compound  symmetry  case  method  remark  result
thermal ALD of RuSi on Ru/Si-terminated CsCl-type RuSi(110) from [RuCl2(CO)3]2, then SiCl4, then H2  -  doses: 10 Pa for 2 s then 100 Pa for 10 s then 100 Pa for 10 s, with 5 s purges  a mean-field microkinetic model on RPBE//rev-vdW-DF2 (worse than guessing on published processes)  this model missed its lab check; growth from the precursor alone may be false; the model has no sink for the precursor's carbon, so any that stays limits growth; self-limited growth, off the film's composition  net areal density of Ru atoms added per cycle at 100 °C 0.69 atoms/nm²; net areal density of Si atoms added per cycle at 100 °C 0.00 atoms/nm²; net areal density of Ru atoms added per cycle at 200 °C 4.2 atoms/nm²; net areal density of Si atoms added per cycle at 200 °C 0.00 atoms/nm²; net areal density of Ru atoms added per cycle at 300 °C 4.2 atoms/nm²; net areal density of Si atoms added per cycle at 300 °C 0.00 atoms/nm²
rutile SnO2  P42/mnm  gold interstitial, Δμi = 0 for all elements, relative to the elemental phases  rev-vdW-DF2 with HSE06 band edges  a lower state may be missing; not checked against measurements  formation energy (EF = Eg/2) 4.30 eV; stable charge state q at midgap EF 2 e
N in place of O at the head-to-tail 90° domain wall on (011) in polar orthorhombic (Pca21) Hf0.5Zr0.5O2  -  a twin that exchanges b and c, by the operation (a,c,b), cations ordered in planes that alternate along a, charge -1, defect at (0.25, 0.75, 0.75) of the non-polar parent's cell, 3-fold O site, one defect per 75 Å² of wall  r²SCAN+rVV10  -  d_min(N) at the lowest-energy domain-wall site 2.04 Å; Bader atomic charge of N in the minimum-energy configuration at the domain wall -1.73 e; shortest N bond length in the preferred domain 2.01 Å; AIM charge of N (Bader partitioning) in the domain of lowest energy -1.69 e
aqueous conversion of Ti(OH)4(H2O)2, H2NSO3⁻ and H⁺ into Ti(H2NSO3)(OH)3(H2O)2 plus H2O  -  ligand, in any protonation state: sulfamate  r²SCAN-D4/SMD//B3LYP-D4 with no outer waters and a literature proton hydration energy  not checked against measurements, and ωB97M-V/SMD's mean absolute error on binding constants is 8.1 log units  log10(Keq) at T = 25 °C 3.6
P21/c ZrO2 with 3.12% of the cations replaced by Ca, charge-balanced by O vacancies at 1.56% site concentration  -  coherent with the (001) plane of the polar phase at -1% biaxial strain, in its own most stable orientation, one SQS supercell (Zr31CaO63)  r²SCAN+rVV10  not checked against measurements  smallest pseudocubic lattice constant 5.014 Å; intermediate-length cell edge in the pseudocubic setting 5.220 Å; max(apc, bpc, cpc) 5.334 Å
β-Si3N4(0001) (6.0 NH2/nm², 6.0 NH/nm²) after uptake of 2.7 HCl/nm²  -  surface unit cell of 1.50 nm²  HSE06//r²SCAN+rVV10  -  vacuum level offset between the modified and unmodified surfaces (modified minus unmodified), referenced to the bulk-like region of the slab 1.33 eV
Si40C44H60 model of a-SiC:H at 42 at% H  -  reaction Si-Si + H2O → Si-OH + H-Si of one molecule with one Si-Si bond, at one 2.39 Å bond picked for a low transition state, with the attacked Si bonded to 2 C and 2 Si, and the leaving Si to 1 H, 2 C and 1 Si at angles of 98°, 116° and 116° to the bond, at the transition state  r²SCAN+rVV10  the glass is a bond-switching model  imaginary frequency ν‡ with the rest of the glass network frozen 347 1/cm; d(Si_attacked–Si_leaving) 2.96 Å; internuclear distance r between the attacked silicon and the oxygen of the attacking molecule 1.89 Å; O–H distance (O from the molecule, H the transferred atom) 1.06 Å; distance of the transferred hydrogen atom from the leaving silicon atom 2.06 Å
Pca2_1 ZrO2 (111) slab in vacuum (3 cation layers)  -  polar axis: c, cell area: 46 Å², adsorbed H2O: 4 per face, H⁺ moved from positive to negative face: 1  one-shot HSE06 on r²SCAN+rVV10 orbitals and geometries  not checked against measurements  surface energy per unit area (mean of both faces, relative to the crystal and free H2O at 0 K) -0.19 J m-2; E − E_ref (ref.: bulk monoclinic P21/c with isolated H2O at 0 K) -26.1 meV per cation; energy of the parent bulk crystal relative to the bulk monoclinic (P21/c) phase 62.4 meV per cation; H2O uptake energy per cell with respect to the clean slab (negative values favor uptake) -7.874 eV
zinc-blende ZnS(110), with one H2S for each top Zn, a third of them split into SH and H  -  etch step *Zn + *SH + HBr(g) → *Zn-Br + H2S(g) (HBr turning SH into H2S), surface unit cell of 1.22 nm²  ωB97M-V//r²SCAN+rVV10  not checked against measurements; includes a rearrangement after desorption; the product is barely a minimum; the reference surface relaxed to a lower form  desorption energy of the product molecule -0.53 eV
Cl_Si in RhSi(011) (MnP type, Si termination, depth 1.4 Å)  -  indexed with b < a < c  RPBE on rescaled rev-vdW-DF2 geometries  the same calculation in rev-vdW-DF2 missed its lab check on pure metals; metastable, as the impurity lies over 1 eV lower away from the site  formation energy of substitutional Cl on the Si site relative to HCl(g) − 1/2 H2(g) and Si(s) 3.65 eV; E_seg (vs. equivalent site 4.2 Å deep, negative when this site is preferred) -0.32 eV
a bilayer of MoSSe (S-Mo-Se from the bottom) on MoSSe (Se-Mo-S from the bottom) in AbA BcB stacking  -  sites lettered from the bottom, anions in capitals  HSE06 on r²SCAN+rVV10 geometries  not checked against measurements  energy difference between the two topmost valence bands at K 63 meV; difference in mean electrostatic potential at the atomic sites (upper layer minus lower) -59.8 mV
near-interfacial V_O in an amorphous ZrO2/Al2O3 bilayer, both layers amorphous  -  0.1 Å into the amorphous Al2O3 from interface 1, total charge +1, reaction: H in the O vacancy → the vacancy + H on a nearby anion  r²SCAN + harmonic transition-state theory  one path at one site in one model; an end point may not be fully relaxed; only H's modes are counted; no tunnelling; not checked against measurements  kr,H/kr,D at 125 °C 4.7; kr,H/kr,D at 400 °C 2.7
gas-phase dissociative electron attachment e⁻ + CoCl(tmeda) → Co(tmeda) + Cl⁻  -  tmeda: tetramethylethylenediamine  ωB97M-V//ωB97X-D3(BJ)  not checked against measurements; a ground state's spin is unsure  thermodynamic threshold energy at 0 K 1.63 eV
the reaction RuO(C6H6)* → RuO* + C6H6* on Ru(10-15)  -  -  harmonic transition-state theory on rev-vdW-DF2  this method missed its lab check on barriers  log10(k_rev/s⁻¹) at 300 °C, per site at unit coverages 7.0
aqueous silicon nitride etch step in which water breaks the Si-N bond of the model cluster Si(NHSiH3)2F-NHSiH3 with the help of ethylene diamine  -  plus 3 explicit H2O, etchant conc. 1 M, proceeding associatively on a path other than the lowest found  ωB97M-V/C-PCM//B3LYP-D4  this method missed its lab check; ωB97M-V's Si-N barriers are far below those from measured etch rates  ΔG‡ at 25 °C (maximum rise in G from the reactants or any prior minimum) 48.0 kJ/mol
NbPSe  Immm  r²SCAN geometry, a < b < c setting  PBEsol + Boltzmann transport with a constant relaxation time  the same calculation in r2SCAN missed its lab check on Hall coefficients for a constant mean free path; a component's sign depends on the scattering that is assumed; so anisotropic that a polycrystal's value can lie far from the mean  ordinary low-field Hall coefficient RH for B ∥ a at 295 K (negative for electrons) 1.78 ×10⁻¹⁰ m³/C; ordinary RH (B ∥ b, B → 0, 295 K) -1.49 ×10⁻¹⁰ m³/C; ordinary part of the weak-field Hall coefficient at 295 K for H//c (RH < 0 if electron-like) -1.99 ×10⁻¹⁰ m³/C; orientation-averaged normal Hall coefficient at 295 K (low field, negative for n-type conduction) -0.565 ×10⁻¹⁰ m³/C
an isolated pair of neutral O and Kr atoms  -  lowest electronic state found, relative to the separate atoms  scalar-relativistic r²SCAN  not checked against measurements  pair potential V(r) at r = 2.8 Å -0.009 eV
amorphous InGaZnO4 (a-InGaZnO4)  -  In atom (bonded to 5 O; to 6 O without the defect; 3.64 Å from the defect) at interstitial H (charge +1; as a hydroxyl; nearest metals Zn at 2.3 Å, In at 2.5 Å, In at 2.6 Å, Ga at 2.8 Å and Zn at 3.0 Å)  DFT (r2SCAN)  such values missed their lab check, which had only other elements; a learned potential made the glass  C_Q (e²qQ/h) of ¹¹⁵In 284 MHz; EFG asymmetry parameter η 0.26
NH3/CoSi2(111) adlayer system with Si termination  -  1.12 nm² surface supercell  harmonic free energies on r²SCAN+rVV10//rev-vdW-DF2  not checked against measurements; rough, and ignores reactions  equilibrium adsorbate coverage at 200 °C, p(NH3) = 10 Pa 0.0 per nm²; equilibrium adsorbate coverage at 300 °C, p(NH3) = 10 Pa 0.0 per nm²; equilibrium adsorbate coverage at 400 °C, p(NH3) = 10 Pa 0.0 per nm²
graphite(0001)  -  one impact of a neutral 14 eV Ar atom, incident at 60° from the normal, on a line that passes 1.74 Å from C at the top and 1.03 Å from C at the top, slab at 0 K, depths below the host's highest atom, negative above it  r²SCAN molecular dynamics  one trajectory, not a mean  depth of the projectile at t = 1.3 fs -3.45 Å; depth of the projectile at t = 9.2 fs -3.12 Å; depth of the projectile at t = 17.1 fs -2.80 Å; depth of the projectile at t = 25.1 fs -2.49 Å; depth of the projectile at t = 33.3 fs -2.20 Å; depth of the projectile at t = 41.9 fs -2.00 Å
amorphous In-Ga-Zn oxide (In:Ga:Zn = 5:1:3)  -  O atom (bonded to 1 In, 1 Ga and 1 Zn; 3.18 Å from the defect) at interstitial H (charge +1; as a hydroxyl; nearest metals Zn at 2.3 Å, In at 2.6 Å, In at 2.7 Å, In at 2.7 Å and Zn at 3.0 Å)  LAK on r²SCAN geometries  such values missed their lab check; a learned potential made the glass  C_Q(¹⁷O) 5.33 MHz
breaking of the Ge-O bond in a cluster model of GeO2, Ge(OH)3-OGe(OH)3, on reaction with HCl in the aqueous phase  -  associative route in 1 M pre-associated etchant with 3 extra explicit solvent waters  B3LYP-D4/C-PCM  this method missed its lab check  ΔG at 25 °C from the lower to the upper of the two points defining the ωB97M-V barrier 11.3 kJ/mol
dissociative attachment process e + InCl3(OH2) → Cl⁻ + InCl2(OH2) in the gas phase  -  -  B2GP-PLYP-D3(BJ)//ωB97X-D3(BJ)  not checked against measurements  thermodynamic threshold energy at 0 K 0.29 eV
a shorted capacitor of tetragonal (P4mm) BaTiO3 (001) between Pt(001) electrodes  -  17 cation planes thick, ending in TiO2, at -1% biaxial strain, fcc Pt strained to fit the film, abrupt single-domain model  spin-polarized r²SCAN+rVV10 on geometries relaxed without spin  the same calculation in HSE06 missed its lab check; sensitive to the k-mesh; carriers spilled into the film in r2SCAN+rVV10, so barriers and fields reflect a pinned band edge, not the interface  conduction-band offset from the electrode Fermi level (P away from the interface) 0.47 eV; electron injection barrier at the electrode to which the polarization points -0.31 eV; hole Schottky barrier height with polarization pointing away from the interface 1.77 eV; φBp at the interface where P points from the film into the electrode 2.55 eV